{"compound": "4H-SiC", "space_group": "P63mc", "system": "Ca on Si's site, 4H polytype, charge -1, spin 1/2, on the quasi-cubic site of Si, about Cs symmetry, nucleus: Si with 4 C at 1.85 to 1.89 Å, 4.44 Å from the atom with the most spin, mean of 2 alike", "method": "r2SCAN on HSE06 geometries", "remark": "rough, as it's sensitive to the k-mesh; the isotropic part lacks core polarization", "isotropic ²⁹Si hyperfine coupling a [MHz]": -3.43, "axial ²⁹Si hyperfine coupling b (A∥ = a + 2b) [MHz]": -2.51}